Relaxed structures from a DFT study of these cases:
- N on O's site with added H near the interface of amorphous Al2O3 on amorphous InGaZnO4
- N on O's site near the interface of amorphous Al2O3 on amorphous InGaZnO4

They can include metastable forms and reference structures, such as a clean host or a free molecule. Learned potentials proposed many of the starting structures, and made any amorphous part.

A periodic cell (Al52Ga20HIn20NO157Zn20, charge +6), relaxed in r2SCAN:
271
Lattice="11 0 0 0 11 0 0 0 25.6374" pbc="T T T"
Ga 8.316 3.64 0.087
O 0.304 10.202 0.118
O 7.475 9.538 0.282
In 2.515 3.821 0.441
Zn 3.546 0.411 0.587
O 5.675 7.139 0.702
Zn 6.858 0.337 0.758
In 9.403 9.364 0.941
Ga 5.655 5.209 0.966
In 3.532 7.517 1.034
O 5.793 3.164 1.112
In 10.817 6.328 1.104
O 1.339 7.885 1.118
O 9.002 5.127 1.232
Zn 10.933 2.424 1.295
O 9.051 2.48 1.39
O 3.776 5.252 1.417
O 3.299 9.814 1.633
Zn 1.365 9.834 1.801
O 3.353 2.001 1.868
O 1.254 3.575 2.21
O 9.437 7.68 2.343
O 0.73 0.88 2.383
Ga 5.145 2.138 2.45
O 5.873 0.451 2.502
Zn 8.108 6.134 2.598
O 8.823 10.652 2.587
O 6.213 5.478 2.806
Zn 8.841 3.211 3.078
O 4.098 7.553 3.083
Ga 2.108 1.837 3.261
O 0.675 6.39 3.271
Ga 10.359 0.127 3.396
Zn 4.282 4.837 3.351
In 4.206 9.821 3.478
O 0.332 9.478 3.578
Ga 0.992 4.585 3.729
Ga 10.517 7.795 3.843
O 4.975 3.08 4.016
Zn 2.442 7.126 4.017
In 7.306 10.964 4.143
O 7.782 2.121 4.179
In 5.952 7.226 4.159
O 10.079 4.215 4.311
O 6.025 9.305 4.273
O 2.978 0.471 4.354
O 2.694 5.232 4.502
O 7.941 6.645 4.558
O 1.52 2.918 4.707
O 2.751 8.8 4.949
O 10.495 0.927 4.979
Zn 1.49 10.285 5.065
Ga 6.375 2.688 5.205
Zn 10.715 2.766 5.558
O 10.389 7.387 5.624
In 8.94 5.279 5.715
O 5.99 0.95 5.766
O 5.096 6.981 6.04
O 8.338 10.117 5.953
Zn 3.988 0.811 6.053
O 4.832 4.205 6.192
In 2.584 3.95 6.254
O 7.423 3.813 6.423
In 3.66 8.305 6.727
O 0.76 10.384 6.797
In 9.921 0.316 6.933
H 6.792 4.369 6.908
In 8.882 8.237 6.871
O 0.7 4.44 7.023
O 3.328 2.254 7.189
O 9.809 2.44 7.237
Zn 0.301 6.319 7.205
O 4.418 10.257 7.216
N 4.946 4.813 7.283
In 6.614 10.613 7.506
O 9.187 6.134 7.58
O 1.778 7.527 7.583
O 3.857 5.104 7.821
Zn 5.864 6.943 7.78
O 7.126 8.466 7.944
Ga 0.949 9.151 8.076
O 8.491 0.22 8.45
O 6.131 1.755 8.48
In 8.094 2.387 8.567
O 10.223 8.712 8.554
Ga 4.362 2.231 8.704
In 0.146 3.23 8.818
O 4.358 8.099 8.772
Ga 4.086 9.978 9.16
O 0.117 1.083 9.278
Zn 8.338 5.553 9.325
O 6.332 6.006 9.41
O 2.138 9.582 9.4
Zn 2.451 7.422 9.544
O 3.716 0.766 9.579
O 9.206 3.858 9.593
O 5.944 10.198 9.699
Zn 1.812 0.463 10.005
O 1.67 3.931 9.969
O 4.458 3.468 10.129
In 6.731 8.283 10.094
O 0.638 6.847 10.347
Ga 10.165 7.894 10.273
In 9.599 0.219 10.453
Ga 4.947 5.254 10.477
O 8.494 7.119 10.486
Zn 6.15 0.978 10.56
O 7.998 1.613 10.626
O 3.475 6.392 10.732
Ga 2.871 3.047 11.147
O 9.905 9.38 11.341
O 2.127 1.464 11.611
In 1.202 5.317 11.696
In 9.087 2.923 11.843
O 3.486 9.318 11.831
O 5.561 5.902 12.13
Ga 4.322 7.489 12.052
O 5.987 8.482 12.088
O 5.252 1.206 12.216
O 10.911 3.705 12.285
Zn 7.629 6.37 12.301
O 10.141 1.001 12.38
O 2.896 4.26 12.483
O 8.109 4.593 12.489
Zn 4.891 10.368 12.629
Ga 0.911 1.255 12.942
Ga 9.876 9.039 13.191
O 8.369 7.883 13.326
Ga 2.293 9.075 13.271
O 0.559 8.258 13.416
Zn 4.358 4.868 13.521
O 3.246 7.312 13.495
Ga 5.993 1.992 13.669
O 7.87 2.17 13.718
O 0.571 5.616 13.695
O 1.531 10.744 13.787
Ga 6.769 8.534 13.941
O 5.889 3.786 14.031
Al 10.993 4.011 14.124
Al 7.713 4.086 14.14
O 6.249 10.272 14.126
O 0.686 2.364 14.357
Al 0.617 7.01 14.7
O 9.54 10.064 14.656
In 9.337 1.154 14.912
O 9.372 3.812 14.911
O 7.439 5.658 15.033
O 3.138 9.274 15.03
O 4.128 5.724 15.347
Al 3.639 7.545 15.322
O 5.711 7.661 15.258
O 5.326 1.496 15.355
Al 1.946 10.477 15.548
Al 6.18 0.004 15.744
O 3.026 3.426 15.725
O 10.193 7.307 15.671
O 1.973 6.817 15.756
Al 5.815 5.774 15.876
O 0.637 4.272 16.022
Al 1.357 2.533 16.07
Al 2.431 5.076 16.055
Al 8.622 6.557 16.074
O 2.212 1.024 16.248
Al 9.825 9.05 16.181
O 7.829 0.377 16.266
Al 4.584 2.836 16.338
O 8.133 8.328 16.297
O 0.513 9.698 16.312
O 10.502 1.922 16.591
Al 9.78 3.637 16.741
O 5.737 4.166 16.777
O 5.519 9.802 16.824
Al 6.496 8.278 16.962
O 8.919 5.212 17.219
O 8.058 2.878 17.278
O 3.941 7.709 17.271
O 6.666 6.447 17.395
Al 7.264 4.395 17.655
O 2.725 10.224 17.683
Al 7.887 1.228 17.812
O 4.26 1.988 17.837
O 2.483 5.24 17.82
Al 4.163 9.351 17.836
O 1.523 2.611 18.045
Al 1.001 9.637 18.016
Al 2.628 1.095 18.081
Al 2.693 6.914 18.285
O 10.126 9.132 18.401
O 6.455 0.596 18.633
Al 10.867 1.824 18.627
O 10.312 3.568 18.569
O 1.352 8.017 18.573
Al 1.155 4.337 18.652
O 6.761 8.56 18.724
O 0.837 0.227 18.825
O 9.294 0.874 18.802
O 0.124 5.778 18.981
Al 7.221 6.855 19.17
Al 9.454 5.095 19.311
Al 10.699 7.482 19.282
Al 5.062 1.581 19.369
O 7.477 4.795 19.372
O 8.952 6.891 19.392
O 4.545 9.398 19.616
Al 9.461 10.315 19.587
O 3.351 0.931 19.825
Al 6.379 10.036 19.752
O 3.45 6.79 19.885
O 1.931 4.262 20.303
O 5.94 6.459 20.343
O 5.879 2.904 20.352
O 0.464 1.925 20.508
O 7.995 10.174 20.494
Al 0.965 0.229 20.682
Al 6.099 4.709 20.743
Al 4.807 7.813 20.689
O 5.572 0.421 20.859
Al 3.792 10.54 20.893
Al 2.957 5.529 21.004
O 0.113 7.538 21.018
O 2.094 9.873 20.951
O 10.471 10.358 21.01
O 9.718 4.76 21.091
Al 1.356 3.056 21.446
O 6.131 8.822 21.463
O 4.372 4.652 21.638
Al 6.433 1.792 21.658
Al 1.698 8.185 21.762
Al 0.11 5.819 21.86
O 3.611 8.214 22.002
O 1.871 6.329 22.125
Al 7.576 9.529 22.07
O 8.125 2.215 22.152
Al 8.71 3.95 22.302
O 7.141 4.825 22.272
O 2.76 2.412 22.377
O 0.622 4.063 22.641
Al 10.504 10.056 22.735
O 3.942 10.883 22.725
O 0.931 0.469 22.792
Al 4.109 3.429 22.88
O 9.033 8.925 22.867
O 5.56 2.414 23.09
O 7.039 10.982 23.091
Al 2.596 0.858 23.208
O 0.762 8.858 23.262
O 10.202 6.026 23.381
Al 8.291 1.218 23.645
Al 4.137 7.849 23.615
Al 6.594 5.736 23.692
O 5.024 6.386 23.715
Al 9.319 7.437 23.802
Al 5.37 10.725 23.75
O 9.766 0.322 23.938
O 9.219 3.731 24.058
Al 10.955 4.2 24.224
O 7.621 7.109 24.262
O 5.34 9.049 24.284
Al 0.449 0.767 24.619
O 4.004 3.467 24.671
O 2.814 8.047 24.759
O 2.264 0.753 24.9
Al 5.675 2.606 24.966
Al 1.048 8.518 24.996
O 7.453 1.913 25.06
O 0.398 2.521 25.068
O 6.688 4.569 25.073
O 5.195 0.762 25.214
Al 6.553 8.186 25.241
O 10.228 7.867 25.276
O 0.889 5.069 25.475

A periodic cell (Al52Ga20HIn20NO157Zn20, charge +6), relaxed in r2SCAN:
271
Lattice="11 0 0 0 11 0 0 0 25.6374" pbc="T T T"
Ga 8.399 3.657 0.093
O 0.359 10.222 0.141
O 7.496 9.502 0.277
In 2.584 3.767 0.465
Zn 3.627 0.471 0.663
O 5.745 7.103 0.726
Zn 6.864 0.286 0.773
In 9.43 9.383 0.924
Ga 5.723 5.168 1.021
O 9.099 5.248 0.996
In 3.59 7.501 1.028
In 10.923 6.334 1.081
O 1.392 7.902 1.144
O 5.858 3.172 1.172
Zn 10.981 2.488 1.333
O 3.845 5.23 1.449
O 9.12 2.601 1.482
O 3.33 9.798 1.612
Zn 1.407 9.879 1.812
O 3.46 2.052 1.922
O 1.316 3.602 2.273
Zn 8.121 6.232 2.301
O 0.777 0.922 2.422
O 9.393 7.705 2.386
O 5.786 0.36 2.484
O 8.814 10.698 2.508
Ga 5.348 2.173 2.597
O 6.439 5.51 2.835
O 4.13 7.466 3.083
Ga 2.182 1.879 3.274
Zn 8.832 3.034 3.268
Zn 4.134 4.801 3.346
O 0.637 6.399 3.256
Ga 10.348 0.191 3.353
In 4.255 9.783 3.435
O 0.302 9.541 3.552
O 7.263 2.169 3.807
Ga 0.894 4.592 3.767
Ga 10.504 7.818 3.857
Zn 2.425 7.124 3.976
O 4.828 3.144 4.111
In 7.288 10.953 4.102
In 6 7.177 4.192
O 2.982 0.442 4.339
O 6.031 9.26 4.298
O 10.01 4.23 4.357
O 2.594 5.244 4.537
O 9.932 1.182 4.791
O 1.5 2.872 4.764
O 2.804 8.768 4.919
O 7.917 6.824 5.012
Zn 1.529 10.185 5.014
Ga 6.288 2.724 5.306
Zn 10.73 2.809 5.624
O 10.557 7.642 5.652
O 5.984 0.926 5.774
In 8.662 5.078 5.811
O 8.276 10.092 5.874
Zn 4.052 0.677 5.952
O 5.007 6.815 6.01
In 2.54 4 6.258
O 4.756 3.952 6.434
O 7.449 3.56 6.473
In 8.75 8.12 6.66
In 3.661 8.218 6.729
O 0.751 10.545 6.7
In 9.814 0.299 6.781
O 0.694 4.451 7.049
Zn 0.241 6.347 7.104
O 4.38 10.203 7.185
O 3.176 2.111 7.275
O 9.909 2.382 7.279
N 4.862 4.694 7.448
O 9.226 6.105 7.533
O 1.75 7.56 7.53
In 6.601 10.56 7.492
H 2.458 1.547 7.615
Zn 5.899 6.805 7.682
O 3.755 5.08 7.878
O 7.066 8.41 7.868
Ga 0.883 9.201 7.937
O 8.451 0.274 8.355
In 8.026 2.47 8.396
O 10.165 8.757 8.425
O 6.083 1.709 8.481
O 4.354 8.081 8.788
Ga 4.395 2.183 8.856
In 0.106 3.239 8.868
Ga 4.043 9.946 9.124
O 0.193 1.103 9.333
Zn 8.339 5.576 9.277
O 2.067 9.564 9.316
O 6.289 6.007 9.397
O 3.608 0.714 9.532
O 9.155 3.867 9.546
Zn 2.363 7.45 9.517
O 5.914 10.187 9.655
O 1.656 3.94 9.978
In 6.619 8.226 10.014
Ga 10.112 7.935 10.132
Zn 1.778 0.347 10.158
O 4.399 3.48 10.173
O 0.564 6.853 10.286
In 9.592 0.25 10.354
O 8.448 7.153 10.422
O 8.015 1.644 10.531
Ga 4.889 5.282 10.471
Zn 6.257 0.9 10.569
O 3.402 6.415 10.716
Ga 2.797 3.065 11.202
O 9.908 9.405 11.24
O 2.161 1.444 11.682
In 1.154 5.356 11.662
In 9.064 2.93 11.797
O 3.408 9.358 11.81
Ga 4.265 7.516 12.023
O 5.918 8.517 12.043
O 5.524 5.933 12.104
O 5.273 1.204 12.165
Zn 7.638 6.389 12.245
O 10.123 1.001 12.325
O 10.9 3.691 12.25
O 2.847 4.307 12.505
O 8.112 4.615 12.468
Zn 4.848 10.384 12.593
Ga 0.867 1.237 12.949
Ga 9.851 9.065 13.078
O 8.329 7.928 13.257
Ga 2.257 9.098 13.285
O 0.528 8.27 13.375
Zn 4.345 4.895 13.512
O 3.228 7.342 13.488
Ga 5.976 2.003 13.638
O 0.502 5.624 13.648
O 7.853 2.18 13.671
O 1.483 10.744 13.828
Ga 6.718 8.547 13.883
O 5.877 3.801 13.995
Al 10.971 4.007 14.095
Al 7.701 4.103 14.113
O 6.206 10.284 14.106
O 0.655 2.361 14.352
O 9.526 10.102 14.546
Al 0.595 7.009 14.65
In 9.323 1.199 14.894
O 9.354 3.786 14.896
O 7.436 5.671 15.016
O 3.099 9.276 15.044
O 5.713 7.681 15.248
O 5.325 1.517 15.337
O 4.125 5.74 15.343
Al 3.619 7.552 15.319
O 10.162 7.316 15.598
Al 1.915 10.474 15.594
Al 6.169 0.017 15.727
O 3.022 3.435 15.726
O 1.948 6.812 15.712
Al 5.817 5.795 15.869
O 0.626 4.28 15.99
Al 2.413 5.084 16.047
Al 9.8 9.066 16.006
Al 1.349 2.542 16.065
Al 8.604 6.571 16.076
O 7.828 0.385 16.246
O 2.204 1.035 16.254
Al 4.584 2.848 16.339
O 8.146 8.364 16.292
O 0.44 9.718 16.346
O 10.505 1.932 16.597
Al 9.79 3.648 16.735
O 5.747 4.183 16.77
O 5.51 9.822 16.824
Al 6.507 8.309 16.956
O 8.93 5.219 17.199
O 8.069 2.875 17.276
O 3.936 7.713 17.263
O 6.699 6.473 17.376
Al 7.282 4.392 17.648
O 2.694 10.211 17.663
Al 7.905 1.221 17.808
O 4.27 1.986 17.836
O 2.468 5.254 17.81
Al 4.149 9.359 17.834
O 1.529 2.627 18.047
Al 2.623 1.097 18.086
Al 0.953 9.626 18.056
Al 2.712 6.914 18.303
O 6.475 0.597 18.642
Al 10.878 1.837 18.632
O 10.322 3.584 18.573
O 1.372 8.005 18.588
O 10.187 9.137 18.586
Al 1.177 4.341 18.686
O 6.779 8.572 18.724
O 0.859 0.249 18.841
O 9.309 0.883 18.815
O 0.154 5.775 19.072
Al 7.244 6.867 19.165
Al 9.473 5.093 19.348
Al 10.715 7.495 19.34
Al 5.077 1.581 19.372
O 7.498 4.788 19.366
O 8.97 6.878 19.406
O 4.555 9.401 19.615
Al 9.485 10.35 19.659
O 3.367 0.925 19.826
Al 6.398 10.041 19.765
O 3.496 6.778 19.885
O 2.004 4.247 20.31
O 5.975 6.461 20.347
O 5.9 2.899 20.364
O 0.504 1.95 20.528
O 8.005 10.193 20.528
Al 0.994 0.253 20.697
Al 6.135 4.708 20.749
Al 4.838 7.816 20.688
O 5.583 0.419 20.871
Al 3.811 10.54 20.911
Al 3.004 5.528 21.017
O 2.106 9.885 20.973
O 9.738 4.761 21.128
O 0.119 7.553 21.076
O 10.484 10.438 21.083
Al 1.418 3.06 21.468
O 6.158 8.822 21.471
Al 6.461 1.782 21.668
O 4.42 4.66 21.667
Al 1.719 8.196 21.785
Al 0.15 5.819 21.877
O 3.64 8.223 22.002
O 1.911 6.34 22.119
Al 7.604 9.523 22.095
O 8.157 2.191 22.163
Al 8.737 3.918 22.314
O 7.174 4.807 22.281
O 2.817 2.417 22.407
O 0.683 4.078 22.65
Al 10.541 10.081 22.788
O 3.969 10.88 22.752
O 0.98 0.493 22.859
Al 4.171 3.43 22.907
O 9.07 8.929 22.898
O 5.616 2.407 23.113
O 7.072 10.973 23.12
Al 2.646 0.875 23.261
O 0.808 8.878 23.29
O 10.287 6.027 23.435
Al 4.17 7.852 23.612
Al 8.326 1.214 23.674
Al 6.635 5.715 23.706
O 5.08 6.405 23.737
Al 9.372 7.433 23.823
Al 5.401 10.728 23.773
O 9.803 0.329 23.994
O 9.278 3.71 24.048
Al 0.008 4.239 24.231
O 7.669 7.089 24.258
O 5.365 9.046 24.301
Al 0.5 0.796 24.663
O 4.081 3.475 24.698
O 2.852 8.028 24.767
O 2.328 0.801 24.963
Al 5.75 2.619 25.004
Al 1.102 8.544 25.018
O 7.522 1.912 25.11
O 0.441 2.547 25.108
O 6.725 4.538 25.082
O 5.25 0.772 25.231
Al 6.581 8.153 25.226
O 10.281 7.894 25.296
O 1.008 5.061 25.478

A periodic cell (Al52Ga20HIn20NO157Zn20, charge +6), relaxed in r2SCAN:
271
Lattice="11 0 0 0 11 0 0 0 25.6374" pbc="T T T"
Ga 8.387 3.649 0.12
O 0.341 10.198 0.132
O 7.49 9.495 0.249
In 2.596 3.775 0.489
Zn 3.618 0.479 0.675
O 5.713 7.096 0.696
Zn 6.872 0.276 0.796
In 9.413 9.35 0.925
Ga 5.713 5.17 1.029
O 9.087 5.261 0.97
In 3.579 7.52 1.046
In 10.927 6.307 1.087
O 1.379 7.893 1.14
O 5.841 3.179 1.17
Zn 10.978 2.518 1.34
O 9.117 2.621 1.523
O 3.836 5.24 1.455
O 3.313 9.799 1.621
Zn 1.392 9.885 1.81
O 3.439 2.07 1.901
O 1.302 3.645 2.27
Zn 8.129 6.196 2.326
O 0.769 0.94 2.411
O 9.379 7.695 2.386
O 5.748 0.367 2.467
O 8.768 10.71 2.459
Ga 5.355 2.192 2.613
O 6.423 5.527 2.833
O 4.114 7.465 3.094
Ga 10.306 0.215 3.297
Ga 2.183 1.896 3.278
O 0.628 6.411 3.261
Zn 8.864 2.929 3.359
Zn 4.104 4.82 3.359
O 0.26 9.575 3.531
In 4.223 9.837 3.462
O 7.175 2.201 3.772
Ga 0.901 4.604 3.799
Ga 10.5 7.839 3.845
Zn 2.409 7.137 3.978
O 4.757 3.141 4.114
In 7.241 10.974 4.093
In 5.974 7.192 4.2
O 2.972 0.478 4.35
O 6.011 9.272 4.271
O 10.012 4.251 4.379
O 2.588 5.273 4.574
O 9.826 1.279 4.678
O 1.508 2.908 4.751
O 2.739 8.814 4.87
O 7.885 6.825 5.022
Zn 1.499 10.262 4.999
Ga 6.233 2.74 5.313
Zn 10.778 2.808 5.603
O 10.532 7.668 5.639
O 5.956 0.937 5.758
In 8.643 5.079 5.811
O 8.271 10.107 5.818
O 4.983 6.928 6.033
Zn 3.944 0.863 6.069
In 2.647 4 6.292
O 4.907 4.246 6.31
O 7.497 3.498 6.438
In 8.725 8.147 6.633
O 0.624 10.555 6.646
In 9.718 0.355 6.712
In 3.607 8.315 6.677
Zn 0.255 6.378 7.031
O 0.783 4.517 7.077
O 3.276 2.265 7.194
O 9.926 2.393 7.234
O 4.338 10.274 7.17
N 5.101 4.722 7.449
O 9.233 6.138 7.512
O 1.711 7.635 7.512
In 6.524 10.67 7.488
Zn 5.845 6.969 7.719
O 7.088 8.515 7.871
Ga 0.846 9.281 7.934
O 4.024 4.965 8.063
O 8.382 0.351 8.329
In 7.937 2.513 8.407
O 5.912 1.847 8.539
O 10.162 8.793 8.494
In 0.219 3.164 8.727
O 4.304 8.142 8.727
Ga 3.956 2.371 8.915
Ga 4.043 10.032 9.076
Zn 8.433 5.621 9.258
O 2.067 9.667 9.275
O 6.361 6.177 9.426
Zn 2.429 7.562 9.44
O 0.08 1.135 9.482
O 9.252 3.875 9.499
O 2.13 3.246 9.602
O 3.691 0.742 9.696
O 5.921 10.213 9.663
In 6.782 8.333 10.021
Zn 1.793 0.477 10.108
Ga 10.209 7.99 10.186
O 4.795 3.575 10.289
In 9.476 0.256 10.399
Zn 6.102 1.077 10.406
O 0.73 7.014 10.429
Ga 4.971 5.424 10.45
O 8.559 7.168 10.46
O 7.985 1.705 10.568
O 3.47 6.54 10.711
H 4.774 3.115 11.148
O 9.925 9.452 11.319
Ga 1.898 3.156 11.459
In 9.229 3.017 11.646
O 2.041 1.375 11.8
O 3.444 9.373 11.915
O 0.177 3.741 12.036
Ga 4.364 7.62 12.036
O 5.988 8.604 12.04
O 5.277 1.306 12.144
O 5.571 6.017 12.137
In 1.629 6.09 12.077
Zn 7.68 6.366 12.239
O 2.857 4.404 12.382
O 8.228 4.596 12.438
O 10.029 1.088 12.503
Zn 4.919 10.471 12.515
Ga 0.803 1.075 13.077
Ga 9.853 9.004 13.129
O 8.342 7.885 13.287
Ga 2.258 9.101 13.327
Zn 4.375 4.86 13.448
O 3.128 7.227 13.372
O 0.544 8.178 13.403
Ga 5.971 2.014 13.658
O 7.808 2.193 13.745
O 0.437 5.646 13.71
O 5.899 3.832 13.943
Ga 6.748 8.563 13.897
O 1.417 10.638 13.963
Al 0.065 3.991 14.064
Al 7.764 4.059 14.068
O 6.219 10.296 14.104
O 0.893 2.448 14.262
O 9.543 10.042 14.587
In 9.248 1.14 14.839
O 9.444 3.76 14.81
Al 0.538 6.99 14.792
O 7.47 5.624 14.981
O 3.117 9.183 15.037
O 5.685 7.641 15.197
O 4.131 5.699 15.305
Al 3.637 7.486 15.34
O 5.327 1.504 15.351
O 3.056 3.401 15.749
O 1.969 6.763 15.727
O 10.132 7.297 15.733
Al 1.96 10.386 15.703
Al 6.159 10.994 15.733
Al 5.843 5.718 15.801
Al 1.382 2.497 16.035
O 0.665 4.252 16.004
Al 2.438 5.032 16.07
Al 8.545 6.544 16.127
Al 9.768 9.061 16.099
O 7.827 0.302 16.253
O 2.24 0.993 16.261
O 8.09 8.364 16.252
Al 4.593 2.805 16.37
O 0.45 9.647 16.381
O 10.533 1.883 16.467
Al 9.824 3.589 16.676
O 5.763 4.141 16.75
O 5.476 9.787 16.804
Al 6.467 8.273 16.933
O 8.087 2.795 17.217
O 8.927 5.135 17.166
O 6.738 6.443 17.307
O 3.953 7.66 17.273
Al 7.304 4.301 17.622
O 2.687 10.143 17.625
Al 7.913 1.158 17.798
O 2.495 5.208 17.827
O 4.278 1.951 17.863
Al 4.151 9.31 17.851
O 1.526 2.576 18.042
Al 2.628 1.063 18.099
Al 0.946 9.576 18.089
Al 2.72 6.869 18.321
O 10.318 3.515 18.536
O 6.48 0.545 18.635
O 1.372 7.954 18.595
O 10.163 9.09 18.559
Al 10.898 1.793 18.667
Al 1.174 4.297 18.668
O 6.752 8.52 18.701
O 9.333 0.831 18.786
O 0.876 0.202 18.855
O 0.135 5.723 19.003
Al 7.231 6.813 19.134
O 7.488 4.732 19.331
Al 9.466 5.032 19.313
Al 10.704 7.431 19.318
Al 5.087 1.526 19.392
O 8.958 6.824 19.352
O 4.544 9.354 19.616
Al 9.482 10.305 19.655
O 3.368 0.865 19.825
Al 6.393 9.984 19.767
O 3.488 6.739 19.902
O 1.971 4.221 20.309
O 5.968 6.408 20.316
O 5.911 2.846 20.371
O 0.497 1.911 20.523
O 8.002 10.152 20.516
Al 0.993 0.214 20.734
Al 6.13 4.657 20.744
Al 4.838 7.763 20.699
O 5.584 0.369 20.866
Al 3.804 10.482 20.926
Al 2.99 5.486 21.027
O 0.113 7.494 21.05
O 2.096 9.832 20.961
O 9.734 4.719 21.095
O 10.479 10.388 21.076
O 6.166 8.779 21.445
Al 1.399 3.029 21.473
O 4.411 4.613 21.648
Al 6.466 1.729 21.687
Al 1.706 8.155 21.784
Al 0.132 5.778 21.883
O 3.636 8.203 21.998
O 1.899 6.303 22.128
Al 7.592 9.503 22.098
O 8.16 2.172 22.162
Al 8.738 3.903 22.316
O 7.171 4.786 22.269
O 2.807 2.395 22.402
O 0.651 4.04 22.649
O 3.965 10.86 22.75
O 0.983 0.464 22.827
Al 10.522 10.044 22.788
Al 4.168 3.401 22.909
O 9.054 8.902 22.895
O 5.611 2.379 23.116
O 7.06 10.975 23.1
Al 2.642 0.854 23.262
O 0.792 8.844 23.28
O 10.239 5.992 23.409
Al 4.162 7.83 23.614
Al 8.329 1.214 23.686
Al 6.623 5.693 23.699
O 5.066 6.377 23.684
Al 9.352 7.404 23.828
Al 5.394 10.72 23.787
O 9.802 0.307 23.972
O 9.261 3.671 24.055
Al 10.997 4.175 24.245
O 7.648 7.072 24.25
O 5.366 9.027 24.275
Al 0.491 0.764 24.665
O 4.069 3.455 24.694
O 2.845 8.018 24.765
O 2.314 0.76 24.954
Al 5.743 2.609 25.015
Al 1.09 8.523 25.017
O 7.518 1.894 25.127
O 0.415 2.509 25.103
O 6.714 4.524 25.077
O 5.242 0.761 25.236
Al 6.574 8.144 25.22
O 10.275 7.866 25.288
O 0.997 5.033 25.462
